OFR2 predicts that V<sub>12</sub>Mo<sub>2</sub>SiGe (Fm-3, No. 202) has a formation energy of -0.20 eV/atom.
DFT-PBEsol predicts that the (001) surface of Cr2AgS4 (C2/m) (15.8 Å film) has a mean nearest-neighbor separation of 2.270 Å, a z<sub>max</sub> − z<sub>min</sub> of the slab's atomic positions of 15.56 Å and a smallest interatomic separation of 2.073 Å.
hybrid DFT (HSE06) predicts that the (110) surface of MgSc2Ir (P4/mmm) (17.6 Å film) (remark: doubtful: it includes the strain energy of another functional's geometry) has a surface energy of 1.12 J m-2.
r2SCAN+rVV10 gives Co substituting for Cu in Cu3NbS3Se (R3m) (1 in 12) a net spin magnetic moment per cell of 2 μB and a largest atomic spin magnetic moment of 1.852 μB.
PBEsol+DMFT predicts that magnesium titanium indium nitride (MgTi<sub>4</sub>InN<sub>2</sub>) (P-6m2, No. 187) has a largest paramagnetic-state d-shell local moment at long times of 0.138 μB and a maximum equal-time d-shell moment of 1.588 μB.
r2SCAN+rVV10 gives Ge<sub>2</sub>ZrF<sub>8</sub> (C2/m, No. 12) (remark: doubtful: it includes the strain energy of another functional's geometry) a formation energy of -3.00 eV/atom.
hybrid DFT (HSE06) predicts that intermetallic Pt<sub>2</sub>Cu<sub>5</sub>(001) surface (C2/c, No. 15) (film 10.2 angstroms in thickness) (remark: doubtful) has an electronic DOS in a window of about ±0.2 eV centered on the Fermi energy of 0.245 states/eV per atom.
rev-vdW-DF2 gives intermetallic NiIrCu<sub>12</sub> (P-1, No. 2) an electronic DOS in a window of about ±0.4 eV centered on the Fermi energy of 0.537 states/eV per atom.
DFT-PBEsol gives francium sodium thallium fluoride (Fr<sub>2</sub>NaTlF<sub>6</sub>) (Fm-3m, No. 225) a formation energy of -2.43 eV/atom.
r2SCAN+rVV10 predicts that the (010) surface of TiTaW2 (Imm2) (6.8 Å film) (remark: doubtful: it includes the strain energy of another functional's geometry) has a surface energy of 3.17 J m-2.
hybrid DFT (HSE06) gives intermetallic CoAuCu<sub>4</sub>Sn<sub>6</sub>(10-10) surface (P-3m1, No. 164) (film 3.5 angstroms in thickness) (remark: doubtful: it includes the strain energy of another functional's geometry) a surface energy of 0.61 J m-2.
PET-OMat-S (machine-learned potential) predicts that intermetallic RuPd<sub>8</sub> (I4/mmm, No. 139) has a formation energy of 0.05 eV/atom.
hybrid DFT (HSE06) predicts that Sc incorporated on the Ta sublattice (Sc<sub>Ta</sub>) (next to 4 Nb and 4 Ta) in intermetallic Ta<sub>3</sub>Nb<sub>2</sub> (I4/mmm, No. 139) (sublattice concentration 1/15) has an electronic DOS in a window of about ±0.4 eV centered on the Fermi energy of 1.085 states/eV per atom.
hybrid DFT (HSE06) predicts that a (10-10)-oriented surface of scandium gold germanide (Sc<sub>4</sub>Au<sub>3</sub>Ge) (R-3m, No. 166) (film 4.1 angstroms in thickness) has a vacuum work function of 3.30 eV.
EV93 predicts that a (10-10) film of La6AlSb2 (about 7 Å thick (on the ordered crystal's own axes), with Lu for the outermost La) has a vacuum work function of 2.81 eV.
hybrid DFT (HSE06) predicts that MnFeAs (P-62m) has a magnetic moment per atom of 1.95 μ_B/atom.
HSE06+D3(BJ) predicts that Br substituting for S (site 4 of 4) in Ta2NbWS8 (Pmm2) (1 in 32) has an electronic DOS in a window of about ±0.4 eV centered on the Fermi energy of 0.360 states/eV per atom.
PBEsol+SOC gives intermetallic CsNaLi<sub>4</sub>Bi<sub>2</sub> (P3m1, No. 156) (remark: doubtful: it includes the strain energy of another functional's geometry) a formation energy of -0.44 eV/atom.
DFT (LDA) predicts that iron (Fe) (R-3m, No. 166) has a computed energy gap of 0.00 eV. In experiments on Fe (phase not stated), the band gap is 0 eV (a metal, no gap).
DFT-PBEsol gives BaMg2Au (R3m) a lowest optical-branch frequency at the BZ center (negative for an imaginary mode) of 55.69 1/cm.
rev-vdW-DF2 gives a neutral Mg-on-La antisite in MgLa3O (Pm-3m) (40-atom cell, from the pure elements) (remark: doubtful: it includes the strain energy of another functional's geometry) an energy of formation of 0.92 eV.
DFT (r2SCAN) predicts that Ge substituting for Si in YCo2Si2 (I4/mmm) (25% Ge) has an a of 3.872 Å, a c of 9.801 Å, a mean distance between the dopant and its 5 nearest neighbours of 2.367 Å and an atomic volume change ΔΩ/Ω<sub>0</sub> of 1.802 %.
DFT (r2SCAN) gives the (110) surface of Sc4ZrRh (C2/m) (9.4 Å film) a vacuum work function of 3.02 eV.
OFR2 gives a neutral S vacancy defect (Vac<sub>S</sub>) (6-fold site) in bismuth(III) sulfide (Bi<sub>2</sub>S<sub>3</sub>) (P-1, No. 2) (supercell of 30 atoms, under bismuth-rich conditions) (remark: doubtful: it includes the strain energy of another functional's geometry) an energy of formation of 1.46 eV.
HISS predicts that a free-standing 2D crystal of indium aluminum sulfide (InAlS<sub>3</sub>) (Cmc2<sub>1</sub>, No. 36) (1-layer) has a CBM depth below vacuum of 4.17 eV.
DFT (r2SCAN) predicts that intermetallic LuLi<sub>4</sub>Ag (P6/mmm, No. 191) has a V/N of 19.3 Å³ per atom.
SOGGA predicts that intermetallic Ti<sub>2</sub>CoZn(110) surface (P4/mmm, No. 123) (film 10.6 angstroms in thickness) has a magnetic moment per atom of 0.16 μ_B/atom.
DFT-PBEsol gives barium cobaltite (BaCoO<sub>3</sub>) (Cmcm, No. 63) a magnetic moment per atom of 0.21 μ_B/atom.
rev-vdW-DF2 gives a (100)-oriented surface of cesium rubidium palladium selenide (CsRbPdSe<sub>2</sub>) (Imm2, No. 44) (film 15.3 angstroms in thickness) (remark: doubtful: it includes the strain energy of another functional's geometry) a surface energy of 0.71 J m-2.
DFT-PBEsol gives a (001)-oriented surface of tin fluoride (SnF<sub>3</sub>) (Fm-3m, No. 225) (film 13.0 angstroms in thickness) an E<sub>vac</sub> − E<sub>VBM</sub> of 7.56 eV.
HLE17 gives the (100) surface of TiPdAu2 (Pmmn) (7.0 Å film) an electronic DOS in a window of about ±0.2 eV centered on the Fermi energy of 1.065 states/eV per atom.
DFT-PBEsol predicts that a (010)-oriented slab of hafnium tantalum carbide (Hf<sub>5</sub>TaC<sub>6</sub>) (thickness ≈ 15 Å, indexed as {110} in the underlying cubic cell, Si substituted for the outermost C) has a vacuum work function of 4.85 eV.